First-principles data

| Compound | System | Method | Remark | Result |
|---|---|---|---|---|
| cubic ZnS (F-43m) with I on 6.25% of the S sites (1.6×10²¹ cm⁻³) | periodic array of neutral dopants, at the undoped r2SCAN lattice, no spin-orbit coupling | r2SCAN meta-GGA | not checked against measurements | shift on doping of the lowest level into which the conduction band edge splits -0.147 eV; spectral weight of the lowest level into which the conduction band edge splits 72 %; shift on doping of the second-lowest level into which the conduction band edge splits 0.583 eV; spectral weight of the second-lowest level into which the conduction band edge splits 26 % |
| Mo interstitial in a-MgSiO₃ | net charge +4, mean of per-cell minimum-energy sites | r2SCAN meta-GGA | this method missed its lab check; a learned potential made the glass | distance from Mo to its nearest atom 1.97 Å |